Ca2RuH6 (Fm-3m): theory against experiment

### Lattice constant a
| source | value | notes |
|---|---|---|
| HSE | 7.185 Å | calculated |
| r²SCAN | 7.185 Å | calculated |
| GGA-PBEsol | 7.122 Å | calculated |
| lab | 7.24 Å | fluorite-type metal lattice, X-ray powder diffraction |

### Density
| source | value | notes |
|---|---|---|
| GGA-PBEsol | 3.44 g/cm³ | calculated |
| r²SCAN | 3.35 g/cm³ | calculated |
| r²SCAN+rVV10 | 3.4 g/cm³ | calculated |
| r²SCANh | 3.36 g/cm³ | calculated |
| GGA-PBE | 3.31 g/cm³ | calculated |
| HSE | 3.352 g/cm³ | calculated |
| lab | 3.32 g/cm³ | fluorite-type metal lattice |